First-principles data

crystal & case & theory & remark & result \\
\hline
amorphous 3:2:1 indium-gallium-zinc oxide & O atom (bonded to 2 Ga and 1 Zn; 3.42 Å from the defect) at an O vacancy holding one H (charge +1; as H on metal; the missing O was bonded to 2 In, 1 Ga and 1 Zn; nearest metals Ga at 1.9 Å, Zn at 2.5 Å, In at 2.7 Å, In at 3.1 Å and In at 3.6 Å) & LAK on r2SCAN geometries & such values missed their lab check; a learned potential made the glass & C_Q(¹⁷O) 2.93 MHz \\
amorphous InGaZnO4 of low density (4.75 g/cm³) & O atom (bonded to 1 In, 1 Ga and 1 Zn; to 2 In, 1 Ga and 1 Zn without the defect; 2.39 Å from the defect) at an O vacancy (charge +2; the missing O was bonded to 1 In, 1 Ga and 2 Zn; nearest metals Zn at 2.0 Å, Ga at 2.1 Å, Zn at 2.1 Å, In at 2.9 Å and Zn at 3.1 Å) & HSE06 on r2SCAN geometries & such values missed their lab check; a learned potential made the glass & C_Q(¹⁷O) 5.66 MHz \\
amorphous 4:2:3 indium-gallium-zinc oxide & O atom (bonded to 2 In and 1 Zn; 3.54 Å from the defect) at an O vacancy (charge +2; the missing O was bonded to 2 In, 1 Ga and 1 Zn; nearest metals Ga at 2.1 Å, In at 2.4 Å, In at 2.5 Å, Zn at 2.7 Å and In at 3.0 Å) & LAK on r2SCAN geometries & such values missed their lab check; a learned potential made the glass & C_Q(¹⁷O) 5.08 MHz \\
amorphous In-Ga-Zn oxide (In:Ga:Zn = 5:1:6) & O atom (bonded to 2 In, 1 Ga and 1 Zn; 3.80 Å from the defect) at interstitial H (charge -1; as H on metal; nearest metals In at 2.1 Å, In at 2.2 Å, In at 2.2 Å, In at 2.9 Å and Zn at 2.9 Å) & DFT-r2SCAN & such values missed their lab check; a learned potential made the glass; usually not the lowest form at this charge & C_Q(¹⁷O) 1.10 MHz; EFG tensor asymmetry 0.15 \\
a-InZnO (In:Zn = 1:1) & O atom (bonded to 4 Zn; 3.12 Å from the defect) at interstitial H (charge -1; as a hydroxyl; nearest metals Zn at 2.2 Å, Zn at 2.4 Å, In at 2.6 Å, In at 2.6 Å and In at 2.7 Å) & DFT-r2SCAN & such values missed their lab check; a learned potential made the glass; metals trap two of the electrons, and in HSE06 such forms are almost never as stable as charge +1; includes a lasting rearrangement of the glass & C_Q(¹⁷O) -2.65 MHz; EFG tensor asymmetry 0.82 \\
amorphous In-Ga oxide (In:Ga = 1:5) & O atom (bonded to 2 In and 2 Ga; 3.37 Å from the defect) at an O vacancy holding one H (charge -1; as H on metal; the missing O was bonded to 3 Ga; nearest metals Ga at 1.6 Å, In at 1.8 Å, Ga at 2.1 Å, Ga at 3.1 Å and Ga at 3.4 Å) & DFT-r2SCAN & such values missed their lab check; a learned potential made the glass; metals trap two of the electrons, and in HSE06 such forms are almost never as stable as charge +1 & C_Q(¹⁷O) 1.85 MHz; EFG tensor asymmetry 0.66 \\
amorphous Ga$_{2}$O$_{3}$ (a-Ga$_{2}$O$_{3}$) & O atom (bonded to 3 Ga; 3.81 Å from the defect) at an O vacancy holding one H (charge -1; as H on metal; the missing O was bonded to 3 Ga; nearest metals Ga at 1.5 Å, Ga at 1.7 Å, Ga at 2.2 Å, Ga at 2.9 Å and Ga at 3.4 Å) & LAK on r2SCAN geometries & such values missed their lab check; a learned potential made the glass; metals trap two of the electrons, and in HSE06 such forms are almost never as stable as charge +1; includes a lasting rearrangement of the glass & C_Q(¹⁷O) 3.65 MHz \\
a-GaZnO (Ga:Zn = 1:1) & O atom (bonded to 2 Ga and 1 Zn; to 1 Ga and 2 Zn without the defect; 3.46 Å from the defect) at an O vacancy (charge +2; the missing O was bonded to 1 Ga and 3 Zn; nearest metals Ga at 2.5 Å, Zn at 2.6 Å, Zn at 2.7 Å, Zn at 2.8 Å and Ga at 3.6 Å) & DFT-r2SCAN & such values missed their lab check; a learned potential made the glass; includes a lasting rearrangement of the glass & C_Q(¹⁷O) -4.78 MHz; EFG tensor asymmetry 0.51 \\
amorphous 2:2:1 indium-gallium-zinc oxide & O atom (bonded to 2 In and 1 Zn; 3.58 Å from the defect) at interstitial H (charge -1; as a hydroxyl; nearest metals Ga at 2.3 Å, Ga at 2.8 Å, In at 2.9 Å, Zn at 2.9 Å and In at 3.3 Å) & LAK on r2SCAN geometries & such values missed their lab check; a learned potential made the glass; metals trap two of the electrons, and in HSE06 such forms are almost never as stable as charge +1; includes a lasting rearrangement of the glass & C_Q(¹⁷O) 5.32 MHz \\
a-InGaO (In:Ga = 3:1) & O atom (neighbours In at 2.07 Å (which has 4 O), In at 2.15 Å (6 O), In at 2.20 Å (6 O); 2.83 Å from the defect) at an O vacancy (charge 0; the missing O was bonded to 2 In and 1 Ga; nearest metals Ga at 1.6 Å, In at 2.0 Å, In at 2.2 Å, Ga at 3.0 Å and In at 3.5 Å) & DFT-r2SCAN & such values missed their lab check; a learned potential made the glass & C_Q(¹⁷O) 2.65 MHz; EFG tensor asymmetry 0.57 \\
amorphous 1:4:1 indium-gallium-zinc oxide & O atom (bonded to 3 Ga; 3.53 Å from the defect) at an O vacancy holding one H (charge -1; as H on metal; the missing O was bonded to 1 In and 2 Ga; nearest metals Ga at 1.4 Å, In at 1.9 Å, Ga at 2.1 Å, In at 3.4 Å and Ga at 3.5 Å) & HSE06 on r2SCAN geometries & such values missed their lab check; a learned potential made the glass; metals trap two of the electrons, and in HSE06 such forms are almost never as stable as charge +1 & C_Q(¹⁷O) 5.22 MHz \\
amorphous In-Ga-Zn oxide (In:Ga:Zn = 1:1:4) & O atom (bonded to 1 Ga and 3 Zn at 1.81 to 2.05 Å), defect-free, quenched sample 2 & DFT-r2SCAN & such values missed their lab check; a learned potential made the glass & C_Q(¹⁷O) -1.75 MHz; EFG tensor asymmetry 0.79 \\
amorphous 1:2:1 indium-gallium-zinc oxide & O atom (bonded to 2 Ga and 1 Zn at 1.82 to 1.97 Å), quenched structure 2, no defects & HSE06 on r2SCAN geometries & such values missed their lab check; a learned potential made the glass & C_Q(¹⁷O) 4.85 MHz \\
a-GaZnO (Ga:Zn = 1:2) & O atom (bonded to 3 Zn at 1.87 to 1.91 Å), quenched structure 1, no defects & HSE06 on r2SCAN geometries & such values missed their lab check; a learned potential made the glass & C_Q(¹⁷O) 5.21 MHz \\
amorphous 10:1:1 indium-gallium-zinc oxide & O atom (bonded to 3 In and 1 Ga; to 2 In and 1 Ga without the defect; 2.83 Å from the defect) at an O vacancy holding one H (charge -1; as H on metal; the missing O was bonded to 2 In and 1 Ga; nearest metals Ga at 2.0 Å, In at 2.7 Å, In at 3.0 Å, In at 3.1 Å and In at 3.4 Å) & HSE06 on r2SCAN geometries & such values missed their lab check; a learned potential made the glass; it may ionize in a larger cell; metals trap two of the electrons, and in HSE06 such forms are almost never as stable as charge +1; includes a lasting rearrangement of the glass & C_Q(¹⁷O) 2.60 MHz \\
amorphous In-Ga-Zn oxide (In:Ga:Zn = 1:3:2) & O atom (neighbours Ga at 1.86 Å (which has 4 O), Ga at 1.88 Å (4 O), Ga at 2.20 Å (4 O); 2.91 Å from the defect) at an O vacancy holding one H (charge +1; as H on metal; the missing O was bonded to 1 In, 1 Ga and 1 Zn; nearest metals Zn at 1.7 Å, Ga at 2.0 Å, In at 2.6 Å, Ga at 3.1 Å and Ga at 3.2 Å) & HSE06 on r2SCAN geometries & such values missed their lab check; a learned potential made the glass & C_Q(¹⁷O) 4.40 MHz; EFG tensor asymmetry 0.58 \\
amorphous In-Ga-Zn oxide (In:Ga:Zn = 2:1:1) & O atom (bonded to 3 In and 1 Ga at 1.82 to 2.35 Å), defect-free, quenched sample 4 & r2SCAN with semicore states & such values missed their lab check; a learned potential made the glass & C_Q(¹⁷O) -3.41 MHz \\
a-InGaO (In:Ga = 1:1) & O atom (bonded to 1 In and 2 Ga; 3.08 Å from the defect) at an O vacancy (charge 0; the missing O was bonded to 1 In and 2 Ga; nearest metals Ga at 1.5 Å, Ga at 1.6 Å, In at 2.3 Å, In at 3.5 Å and Ga at 3.6 Å) & HSE06 on r2SCAN geometries & such values missed their lab check; a learned potential made the glass; includes a lasting rearrangement of the glass & C_Q(¹⁷O) 5.08 MHz \\
amorphous In-Ga-Zn oxide (In:Ga:Zn = 1:3:6) & O atom (bonded to 1 In, 1 Ga and 1 Zn; 3.49 Å from the defect) at an O vacancy (charge 0; the missing O was bonded to 1 In, 1 Ga and 1 Zn; nearest metals Ga at 1.7 Å, In at 1.8 Å, Zn at 2.5 Å, Zn at 3.3 Å and Zn at 3.5 Å) & HSE06 on r2SCAN geometries & such values missed their lab check; a learned potential made the glass & C_Q(¹⁷O) 5.06 MHz \\
amorphous In-Ga oxide (In:Ga = 1:2) & O atom (bonded to 1 In and 2 Ga at 1.85 to 2.23 Å), defect-free, quenched sample 1 & HSE06 on r2SCAN geometries & such values missed their lab check; a learned potential made the glass & C_Q(¹⁷O) -4.02 MHz \\
a-InZnO (In:Zn = 1:5) & O atom (bonded to 1 In and 3 Zn; 3.91 Å from the defect) at interstitial H (charge +1; as a hydroxyl; nearest metals Zn at 2.5 Å, Zn at 2.5 Å, Zn at 2.6 Å, Zn at 2.7 Å and Zn at 2.8 Å) & DFT-r2SCAN & such values missed their lab check; a learned potential made the glass; includes a lasting rearrangement of the glass & C_Q(¹⁷O) 1.96 MHz; EFG tensor asymmetry 0.78 \\
amorphous 1:1:2 indium-gallium-zinc oxide & O atom (bonded to 1 In, 1 Ga and 2 Zn; 2.44 Å from the defect) at an O vacancy (charge +2; the missing O was bonded to 1 In, 1 Ga and 2 Zn; nearest metals Zn at 2.4 Å, In at 2.4 Å, Zn at 2.6 Å, Ga at 2.8 Å and Ga at 3.6 Å) & LAK on r2SCAN geometries & such values missed their lab check; a learned potential made the glass; includes a lasting rearrangement of the glass; the sign means little, as η is near 1 & C_Q(¹⁷O) -1.78 MHz \\
amorphous In-Ga-Zn oxide (In:Ga:Zn = 4:1:1) & O atom (bonded to 3 In and 1 Zn; 3.55 Å from the defect) at interstitial H (charge -1; as a hydroxyl; nearest metals In at 2.4 Å, Zn at 2.5 Å, In at 2.5 Å, In at 2.8 Å and In at 2.9 Å) & DFT-r2SCAN & such values missed their lab check; a learned potential made the glass; metals trap two of the electrons, and in HSE06 such forms are almost never as stable as charge +1; includes a lasting rearrangement of the glass & C_Q(¹⁷O) 2.53 MHz; EFG tensor asymmetry 0.42 \\
a-InZnO (In:Zn = 5:1) & O atom (bonded to 4 In; 3.32 Å from the defect) at an O vacancy (charge 0; the missing O was bonded to 4 In; nearest metals In at 2.0 Å, In at 2.1 Å, In at 2.3 Å, In at 2.4 Å and In at 3.5 Å) & DFT-r2SCAN & such values missed their lab check; a learned potential made the glass; it may ionize in a larger cell & C_Q(¹⁷O) 2.92 MHz; EFG tensor asymmetry 0.35 \\
a-GaZnO (Ga:Zn = 2:1) & O atom (bonded to 3 Ga; 2.83 Å from the defect) at interstitial H (charge -1; as H on metal; nearest metals Ga at 1.6 Å, Zn at 1.8 Å, Ga at 2.9 Å, Ga at 3.2 Å and Zn at 3.2 Å) & DFT-r2SCAN & such values missed their lab check; a learned potential made the glass; usually not the lowest form at this charge; includes a lasting rearrangement of the glass & C_Q(¹⁷O) 6.14 MHz; EFG tensor asymmetry 0.20 \\
amorphous In-Ga-Zn oxide (In:Ga:Zn = 3:1:2) & O atom (bonded to 2 In and 2 Zn; 2.77 Å from the defect) at an O vacancy holding two H (charge 0; as two H on metals; the missing O was bonded to 4 In; nearest metals In at 1.9 Å, In at 2.2 Å, In at 2.4 Å, In at 2.4 Å and Ga at 3.4 Å) & DFT-r2SCAN & such values missed their lab check; a learned potential made the glass & C_Q(¹⁷O) -1.81 MHz; EFG tensor asymmetry 0.82 \\
amorphous In$_{2}$O$_{3}$ (a-In$_{2}$O$_{3}$) & O atom (bonded to 4 In; 3.02 Å from the defect) at an O vacancy (charge 0; the missing O was bonded to 3 In; nearest metals In at 1.5 Å, In at 1.8 Å, In at 3.0 Å, In at 3.6 Å and In at 3.7 Å) & HSE06 on r2SCAN geometries & such values missed their lab check; a learned potential made the glass & C_Q(¹⁷O) -2.72 MHz \\
a-InZnO (In:Zn = 1:3) & O atom (bonded to 1 In and 3 Zn; 2.59 Å from the defect) at an O vacancy holding one H (charge -1; as H on metal; the missing O was bonded to 1 In and 3 Zn; nearest metals Zn at 1.5 Å, Zn at 1.7 Å, Zn at 1.8 Å, Zn at 2.6 Å and Zn at 2.9 Å) & HSE06 on r2SCAN geometries & such values missed their lab check; a learned potential made the glass; metals trap two of the electrons, and in HSE06 such forms are almost never as stable as charge +1 & C_Q(¹⁷O) -2.46 MHz \\